{"formula": "ordered In0.5Al0.5Sb", "sg": "P-4m2, #115", "xc": "HSE06 hybrid DFT", "formation energy from the elements [eV per atom]": -0.25}
{"formula": "MgRbBr3", "sg": "P63/mmc, #194", "case": "(10-10) facet", "xc": "r²SCAN+rVV10", "IP [eV]": 6.15}
{"formula": "VMg4O5", "sg": "I4/m, #87", "xc": "r²SCAN+U+rVV10", "bulk modulus K [GPa]": 174}
{"formula": "V2ScO6", "sg": "P-1, #2", "xc": "r²SCAN+U", "formation energy from the elements [eV per atom]": -2.81}